DFT results

Q: What does DFT-HSE06 give for a neutral Ga-on-Sb antisite (next to 3 Al and 1 Ga) in GaAl2Sb3 (space group P2) (24-atom cell)?
A: The calculated widest DOS gap near the Fermi level EF is 0.755 eV and the calculated energy separation between the highest filled and lowest empty states is 0.000 eV.

Task: estimate the DFT (LDA) result for the (110) surface of Ag5Al2 (space group I4/mmm) (10.8 Å film).
Answer: workfunction 4.54 eV

Task: estimate the PET-MAD-S 1.6 (machine-learned potential) result for the TiZr2Mg2 (110) surface (space group I4/mmm) (6.4-Å-thick slab).
Answer: surface energy per unit area 1.42 J/m2

Q: What does SevenNet-0 (machine-learned potential) give for ordered Hf1.5Zr2.5InBi (space group Imm2)?
A: The Voigt–Reuss–Hill shear modulus is 25.10 GPa, the Young's modulus (Voigt–Reuss–Hill average) is 69.64 GPa, the largest normal-mode wavenumber at the simulation cell's Brillouin-zone center is 139.0 1/cm, the ΔH_mix relative to Hf4InBi (Cmmm) and Zr4InBi (Cmmm) is -0.147 meV atom⁻¹, the Poisson's ratio (Voigt–Reuss–Hill average) is 0.387 and the polycrystalline longitudinal elastic wave velocity vl is 3.725 km/s.